Simulation summary

Formula	Symmetry	Case	Theory	Remark	Initial-state Hf 4f binding-energy shift from the perfect crystal (one atom 2.1 Å from the defect's centre) [eV]	Initial-state Hf 4f binding-energy shift from the perfect crystal (one atom 2.6 Å from the defect's centre) [eV]	Initial-state Hf 4f binding-energy shift from the perfect crystal (one atom 2.7 Å from the defect's centre, the lower in value of 2 sorts there) [eV]	Initial-state Hf 4f binding-energy shift from the perfect crystal (one atom 2.7 Å from the defect's centre, the higher in value of 2 sorts there) [eV]	Initial-state Hf 4f binding-energy shift from the perfect crystal (one atom 2.9 Å from the defect's centre) [eV]	Initial-state Hf 4f binding-energy shift from the perfect crystal (one atom 4.0 Å from the defect's centre) [eV]
monoclinic hafnia	P2₁/c	S–C complex (SO–CO), O site (3 × Hf, 2.04–2.14 Å) + O site (4 × Hf, 2.14–2.25 Å), q = 0	r2SCAN	such values missed their lab check, which had only other elements; the frozen core may make Hf's shifts 10 to 20% too large	-0.42	0.12	-0.37	0.07	-0.46	0.15